1. Fr3Ca2I7 (space group I4/mmm): r2SCAN+rVV10 mean Fr Bader volume 47.8 Å^3, mean Ca Bader volume 14.1 Å^3, mean I Bader volume 55.5 Å^3
2. Ag2CdF8Ga (space group P2/m): DFT-r2SCAN nearest-neighbour bond length d(Ga–F) 1.90 Å, nearest-neighbour bond length d(Cd–F) 2.18 Å, nearest-neighbour bond length d(Ag–F) 2.21 Å
3. BiKO2 (space group C2/c): DFT-r2SCAN hole effective mass at 8 degrees from the direction perpendicular to the bc plane 0.67 mₑ, b-axis hole effective mass 1.9 mₑ, valence-band hole effective mass at an angle of 8° to c 4.5 mₑ
4. NiRu3Al4 (space group Pmmm): DFT-r2SCAN modulus of elasticity in shear 121 GPa, E 304 GPa, Poisson coefficient 0.26, D_calc 7.55 g/cm3, bulk modulus (K) 209 GPa, universal elastic anisotropy index 0.07
5. GeI2Pm2 (space group P-3m1): r2SCAN+rVV10 shifted to the HSE06 gap zero-frequency electronic refractive index 3.63, electronic dielectric constant 13.2, refractive index at 589 nm 2.34, zero-frequency electronic birefringence Δn(0) 1.091, optical anisotropy Δn (589 nm) 1.325, direct-transition absorption onset at α = 1 × 10⁴ cm⁻¹ 0.72 eV
6. LaV2Ge2 (space group I4/mmm): DFT-r2SCAN wavelength at the reflectance minimum 420 nm, reflectance at the dip minimum 40 %
7. Pt2NiAl (space group Fm-3m): DFT-r2SCAN Fermi-level DOS projected onto Pt 5d orbitals (per eV per Pt atom) 0.48, Fermi-level DOS projected onto Ni 3d orbitals (per eV per Ni atom) 1.37, Fermi-level DOS projected onto Al 3p orbitals (per eV per Al atom) 0.31
8. At5Fr2Li3 (space group C2/m): r2SCAN+rVV10 EFG tensor eigenvalue V_zz for Fr -7.87 ×10²¹ V/m², η of the EFG at Fr 0.92
9. AgLa6Te8 (space group R-3): r2SCAN+rVV10 volume 33.4 Å³/atom
10. HO6OsPb2 (space group Cm): DFT-HSE06 calculated minimum direct band gap 1.42 eV
11. Ge2HfZr3 (space group Fmm2): DFT-r2SCAN worst-axis ρ_0λ 29.8 ×10⁻¹⁶ Ω m²
12. S3Sb4Se3 (space group P2_1/m): r2SCAN+rVV10 valence-band separation E_v1 − E_v2 0.00 eV